1. WOF$_3$ (Cmcm): HSEsol calculated band gap 0.00 eV
2. Au$_4$PtY$_5$ (P4/mmm), (1 0 1) surface, 10.4 Å thick: DFT (PBEsol) surface energy 1.40 J/m²
3. In$_3$Sc$_2$Sr (P4/mmm), (1 0 1) surface, 13.8 Å thick: hybrid DFT (HSE06) calculated band gap 0.00 eV
4. NiMgP (P6$_3$/mmc), B replacing P (B$_{P}$), 1 in every 8 substituted: rev-vdW-DF2 density of states within about 0.4 eV of the Fermi level 0.439 states/eV per atom
5. NaCoF3 (Cmcm), (110) surface, 8.5 Å film: r2SCAN+rVV10 largest spin moment on one atom 2.692 μB
6. Sn$_2$Ga$_3$Au$_8$ (C2/m): HSEsol density of states within about 0.4 eV of the Fermi level 0.255 states/eV per atom
7. GaB$_5$P$_6$ (P3m1), O replacing P (O$_{P}$) (site 2 of 6), dopant: O, 16.7%: DFT-LDA density of states within about 0.4 eV of the Fermi level 0.134 states/eV per atom
8. ZrTeS$_4$ (C2/m), sheet, 2-layer: HSE06+D3 mean distance to the nearest neighbour 2.577 Å, height between the outermost atoms 8.957 Å, mean spacing of the layers 6.032 Å